First-principles data

- wurtzite-structure Al0.75Sc0.25N with 8.33% of its cation sites occupied by B, (0001) film at +1% biaxial strain, one quasi-random Al32Sc12B4N48 cell, lowest unconstrained path found for polarization reversal in 48 formula units: PBEsol (remark: not checked against measurements) energy barrier for polarization reversal 42.7 meV per formula unit
- a-Al2O3 with a surface OH coverage of 7.2 per nm², reaction O-H* + Si3H8 → O-SiH2(SiH3)* + SiH4, 1.11 nm² cell, gas at 10 Pa: transition-state theory on HSE06-D3(BJ)//r²SCAN+rVV10 (remark: r2SCAN+rVV10 missed its lab check on sticking probabilities; a higher saddle may lie on the way; includes a surface proton's move; one patch of a glass that a learned potential made; other bonds change too; the slab has a lower form; with estimated vibrations) log10 of the net rate per site in s⁻¹ at 150 °C, for this reaction in the absence of competing ones -2.2, log10 of the net rate per site in s⁻¹ at 250 °C, for this reaction in the absence of competing ones -2.0, log10 of the net rate per site in s⁻¹ at 350 °C, for this reaction in the absence of competing ones -1.9, log10 of the net rate per site in s⁻¹ at 450 °C, for this reaction in the absence of competing ones -1.9
- perovskite LaAlO3, (111) film at +2% biaxial strain, space group R-3c, pseudocubic axes a ≤ b ≤ c, single domain at 0 K and fixed strain: PBEsol (remark: not checked against measurements) smallest eigenvalue of the static dielectric tensor 27.7, intermediate principal static dielectric constant 27.8, largest principal zero-frequency dielectric constant 30.3
- gas-phase ion-pair formation e⁻ + Si(allyl)Me3 → Si(allyl)Me2⁺ + CH3⁻ + e⁻: CCSD(T)//ωB97X-D3(BJ) (remark: not checked against measurements) thermochemical onset at 0 K 9.77 eV